Computed values

Q: What does HSEsol give for ordered LaPt2Ga1.5Al0.5 (No. 115)?
A: The density of states N(E) averaged over approximately EF ± 0.4 eV is 0.521 states/eV per atom.